In_i in amorphous MoN, geometry-optimized from the largest cavities, site average | r2SCAN meta-GGA (remark: a learned potential made the glass) | net atomic charge of In from Bader analysis, saddle point of the easiest hop: 0.79 e | volume of the Bader basin of In at the easiest hop's saddle: 17.4 Å3 | local moment on the In atom at the top of the lowest migration barrier: 0 μB | first-neighbor distance of In at the saddle of the hop with the lowest activation energy: 2.15 Å
initially bare rutile SnO2(110), after replacing 1.6 O per nm² by S, periodic surface cell, 1.29 nm² in area | r2SCAN+rVV10 (remark: sensitive to the slab's thickness) | mean net atomic charge (Bader) of added S with 2 Sn neighbors: -0.86 e | mean S-Sn bond length for added sulfur bonded to 2 Sn: 2.403 Å
amorphous In-Ga oxide (In:Ga = 1:2), 11 non-hydroxyl O atoms (those within 4 Å of the defect) at interstitial H (charge -1; as a hydroxyl; nearest metals Ga at 2.4 Å, Ga at 2.5 Å, Ga at 2.7 Å, Ga at 2.8 Å and In at 3.2 Å) | r2SCAN meta-GGA (remark: not checked against measurements; a learned potential made the glass; it may ionize in a larger cell; metals trap two of the electrons, and in HSE06 such forms are almost never as stable as charge +1; without the cell's charged background, about 0.2 eV higher per unit of positive charge) | mean O 1s binding energy shift in the initial-state approximation, relative to the same atoms without the defect: -0.02 eV
CH$_{3}$OH adsorbate on a Mo/Si-terminated (110) slab of tetragonal MoSi$_{2}$ | detailed balance with unit sticking on r2SCAN+rVV10//rev-vdW-DF2 (remark: the same calculation in rev-vdW-DF2 missed its lab check on binding energies) | common logarithm of the desorption rate coefficient k$_{des}$ in s⁻¹ at 200 °C: 6.7 | common logarithm of the desorption rate coefficient k$_{des}$ in s⁻¹ at 300 °C: 8.3 | common logarithm of the desorption rate coefficient k$_{des}$ in s⁻¹ at 400 °C: 9.4
baddeleyite (zirconium(IV) oxide), substitutional titanium on the zirconium site complexed with substitutional lanthanum on the zirconium site, charge 0, spin 1/2, about C1 symmetry, nucleus: O with 3 Zr at 2.06 to 2.14 Å, 2.68 Å from the atom with the most spin | HSE06 hybrid DFT (remark: a lower, rearranged state exists) | ¹⁷O A-tensor eigenvalue of smallest magnitude: -1.11 MHz | principal component of A(¹⁷O) with the second-largest magnitude: -1.29 MHz | largest-magnitude principal value of the ¹⁷O hyperfine tensor: -15.0 MHz | A$_{iso}$^core(¹⁷O): 3.67 MHz
organosilicate glass (SiCOH) with one methyl group to three Si (modelled as Si30C10O55H30), reaction Si-O + H2S → Si-SH + H-O of one molecule with one Si-O bond, at one 1.63 Å bond picked for a low transition state, with the attacked Si bonded to 4 O, and the leaving O to 2 Si at an angle of 126° to the bond, with the molecule beside it, before it reacts | r2SCAN+rVV10 (remark: the glass is a bond-switching model) | distance of the departing oxygen atom from the attacked silicon atom: 1.63 Å | separation between the Si under attack and the incoming molecule's S: 4.53 Å | distance between the S of the molecule and the transferred H: 1.34 Å | interatomic distance between the departing O and the migrating H: 3.65 Å
La$_{2}$Si$_{2}$O$_{7}$ (amorphous), reaction Si-O + H2S → Si-SH + H-O of one molecule with one Si-O bond, at one 1.65 Å bond picked for a low transition state, with the attacked Si bonded to 4 O, and the leaving O to 1 Si and 2 La at angles of 96° and 108° to the bond, before the molecule comes | r2SCAN+rVV10 (remark: a learned potential made the glass) | net charge on the attacked Si by Bader partitioning: 3.19 e | QTAIM charge of the leaving O atom: -1.52 e
amorphous In-Ga mixed oxide with a molar In-to-Ga ratio of 1:1, O atom (bonded to 2 In and 1 Ga; 2.28 Å from the defect) at an O vacancy (charge +2; the missing O was bonded to 4 In; nearest metals In at 2.1 Å, In at 2.2 Å, In at 2.2 Å, In at 2.2 Å and Ga at 3.4 Å) | r2SCAN meta-GGA (remark: such values missed their lab check; a learned potential made the glass) | NQCC C_Q for ¹⁷O: 6.56 MHz | EFG tensor asymmetry: 0.24
reaction Hf(CH3)2(Cp)* → Hf(CH3)2* + (Cp)* on Si-terminated HfSi(210) (axes b < c < a) | harmonic transition-state theory on optB88-vdW//rev-vdW-DF2 (remark: the same calculation in rev-vdW-DF2 missed its lab check on barriers; DFT didn't follow the whole path) | log10 of the forward rate constant in s⁻¹ at 200 °C: 0.1 | log10 of the forward rate constant in s⁻¹ at 300 °C: 2.5 | log10 of the forward rate constant in s⁻¹ at 400 °C: 4.2 | 300 °C reverse rate constant per site at unit coverages, log10(k/s⁻¹): 8.5
alpha-aluminum(III) oxide, substitutional yttrium on the aluminum site complexed with substitutional germanium on the aluminum site, charge 0, spin 1/2, about C3 symmetry, nucleus: O with 2 Al at 1.83 to 1.85 Å, 1 Ge at 2.12 Å and 1 Y at 2.27 Å, 2.12 Å from the atom with the most spin, mean of 3 alike | HSE06 hybrid DFT (remark: this charge is never the stable one) | ¹⁷O isotropic hyperfine coupling constant: -69.8 MHz | uniaxial hyperfine constant b of the oxygen-17 nucleus (A∥ = a + 2b): -11.3 MHz | ¹⁷O quadrupole coupling constant: 3.23 MHz | asymmetry parameter of the electric-field-gradient (EFG) tensor: 0.63 | integrated spin magnetization in the atom's Voronoi volume: 0.069 electrons | s-projected spin magnetization within the atom's PAW sphere: 0.008 electrons
free-OH-terminated a-SiO$_{2}$, reconstructed, then dosed with HF at 5.5 nm⁻², recoil ejection of OSiF2(OH) from the surface, surface-normal impulse toward the vacuum on all of OSiF$_{2}$(OH), linked to the slab by 1 O–Si bond, its O located 2.54 Å below the uppermost atom, 1.45 nm² cell at 0 K | r2SCAN meta-GGA (remark: a learned potential made the glass) | interatomic distance in the O–Si bond to the surface before momentum transfer: 1.61 Å | mean O-Si bond length within the group before the kick: 1.60 Å | mean F-Si bond length within the group before the kick: 1.58 Å | r(O–H) within the group, before the kick: 1.03 Å | net Bader charge on the group before the kick: -0.83 e | Bader charge on the kicked O atom before the kick: -1.61 e
polar orthorhombic hafnium(IV) oxide [Pca2$_{1}$], substitutional lutetium on the hafnium site, charge 0, spin 1/2, about C1 symmetry, nucleus: Hf with 7 O at 2.05 to 2.20 Å, 3.17 Å from the atom with the most spin | HSE06 hybrid DFT (remark: a lower, rearranged state exists; the defect's images may have set the spin's place; the electron may be partly the host's own; the isotropic part lacks core polarization) | ¹⁷⁷Hf A-tensor eigenvalue of smallest magnitude: -7.67 MHz | principal component of A(¹⁷⁷Hf) with the second-largest magnitude: -8.00 MHz | principal component of A(¹⁷⁷Hf) with the largest absolute value: -8.60 MHz
GaAlAs2 (P-4m2) with Cd on 6.25% of the Al sites (6.8×10²⁰ cm⁻³), ordered alloy, periodic array of neutral dopants, at the undoped r2SCAN lattice, no spin-orbit coupling | TASK on r2SCAN geometries (remark: not checked against measurements) | root-mean-square matrix element for hole scattering by dopants, multiplied by the cell volume, at wavevector transfer 0.55 Å⁻¹ and 0.21 eV from the band edge: 6 eV Å³
dangling bond on an O atom bonded to one Si, near the interface between SiO$_{2}$ and Si(001), model 3, 5.3 Å into the amorphous SiO2 from interface 1, total charge 0, reaction: O-H + H′2 → O-H′ + HH′ | r2SCAN+rVV10 + transition-state theory with a kT/h prefactor (remark: one path at one site in one model; the products have a lower arrangement; the same calculation in HSE06 missed its lab check) | common logarithm of the zero-point-corrected back-reaction rate in s⁻¹ at 125 °C: -22.1 | common logarithm of the zero-point-corrected back-reaction rate in s⁻¹ at 400 °C: -7.6
Zn-doped AlSb (F-43m, 6.25% of Al sites substituted, 1.1×10²¹ cm⁻³), periodic doping, neutral charge state, lattice vectors held at pristine r2SCAN+rVV10 values, SOC off | r2SCAN meta-GGA (remark: not checked against measurements) | energy of the L valley above the CBM (undoped): 0.229 eV | change in L-valley energy upon doping, measured from the conduction band edge: -0.013 eV | Γ-valley energy relative to the conduction band minimum in the undoped host: 0.626 eV | Gamma-valley energy shift with respect to the CB edge due to doping: -0.032 eV
bare Pt(111) substrate, ordered monolayer of the amine C4H11N (R-NH2 → RNH2*, R = butyl) | r2SCAN+rVV10 on rev-vdW-DF2 geometries (remark: not checked against measurements; a small difference, which magnifies errors) | differential reaction energy per molecule from 3.75 to 4.28 molecules/nm² (negative = favorable): -0.6 eV | differential reaction energy per molecule from 4.28 to 5.00 molecules/nm² (negative = favorable): -1.1 eV
Ni(CH$_{2}$CHCH$_{2}$)$_{2}$* on CH$_{3}$-precovered Ni-terminated δ-Ni$_{2}$Si(100) (cell axes ordered b < a < c, 6.7 CH$_{3}$ per nm²), slab area 1.05 × 10⁻¹⁴ cm² per cell | rev-vdW-DF2 (remark: a rough estimate, and no saddle; the path's top lies elsewhere) | barrier to passage of the molecule through the surface layer, measured from the gas phase: 1.01 eV
C$_{2}$H$_{4}$/D0_23-ZrAl$_{3}$(110) (Al-terminated) | r2SCAN+rVV10//rev-vdW-DF2 (remark: the same calculation in rev-vdW-DF2 missed its lab check on binding energies) | adsorption free energy in the harmonic approximation at 200 °C and 10 Pa: 0.13 eV | adsorption free energy in the harmonic approximation at 300 °C and 10 Pa: 0.38 eV | adsorption free energy in the harmonic approximation at 400 °C and 10 Pa: 0.63 eV
Fe on In's site near the interface of amorphous HfO2 on amorphous In3GaZn2O8, 0.7 Å into the amorphous In3GaZn2O8 from interface 2, at a site bonded to 6 O | HSE06 hybrid DFT (remark: one site in one model; includes a wider rearrangement of the stack; includes rebonding) | charge transition level above the a-In$_{3}$GaZn$_{2}$O$_{8}$ VBM for +1 → 0, at the fixed geometry of the initial charge state: 2.43 eV | ionic relaxation energy in charge state 0 after a vertical transition from charge state +1: 1.30 eV | mass-weighted structural difference between the equilibrium geometries in charge states +1 and 0: 13.1 amu^½ Å
zinc-blende GaSb [F-43m], Sr on Ga's site | DD-RSH-CAM (remark: an unsure finite-size correction; not converged with the cell's size; spin-orbit coupling matters here, and is left out; a charge may not be stable; this method missed its lab check) | charge-state transition level (1+/0) referenced to the VBM: 0.14 eV | charge-state transition level (1+/0) under the CBM: 0.87 eV
S on O's site near the interface of amorphous HfO2 on monolayer WS2, 1.3 Å into the amorphous HfO2 from interface 1, at a site bonded to 3 Hf | r2SCAN+rVV10 (remark: one site in one model; a metastable level in HSE06; the same calculation in HSE06 missed its lab check) | CTL (+1/0) referenced to the VBM of single-layer WS$_{2}$: 0.02 eV
the second transition state in the aqueous cleavage of the Hf-O bond of Hf(OH)3-OHf(OH)3 (a cluster model of HfO2) by F⁻, 2 further explicit waters, etchant at 1 mol/L, a path on which the metal first binds the new group; at this point: H transfer | ωB97M-V/SMD//B3LYP-D4 | WBI of the Hf–O bond to the leaving group: 0.40 | IAO partial charge of the central Hf: 1.74 e | IAO partial charge of the leaving oxygen atom: -0.87 e
amorphous In-Ga-Zn oxide (In:Ga:Zn = 1:3:2), O atom (neighbours Zn at 1.99 Å (which has 4 O), Zn at 2.03 Å (4 O), In at 2.11 Å (5 O), In at 2.12 Å (5 O); 2.42 Å from the defect) at interstitial H (charge -1; as H on metal; nearest metals Zn at 1.8 Å, In at 2.0 Å, Zn at 2.6 Å, Ga at 2.8 Å and Ga at 2.9 Å) | LAK ΔSCF on r2SCAN geometries (remark: not checked against measurements; a learned potential made the glass; usually not the lowest form at this charge; without the cell's charged background, about 0.2 eV higher per unit of positive charge) | ΔE$_{B}$(O 1s) with respect to the pristine-film O average: -0.88 eV
Zr$_{2}$Al$_{2}$O$_{7}$ (amorphous), reaction Zr-O + H2 → Zr-H + H-O of one molecule with one Zr-O bond, single reaction site picked for a low TS: breaking bond 2.23 Å, first shell of attacked Zr 7 O, first shell of leaving O 3 Zr, angles to the bond at leaving atom 87° and 146° | rev-vdW-DF2 on r2SCAN+rVV10 geometries (remark: not checked against measurements; a learned potential made the glass; other bonds change too; the search is unsure in glasses with a metal) | energy of the pre-reaction complex relative to the gas-phase molecule and the bare glass: 0.72 eV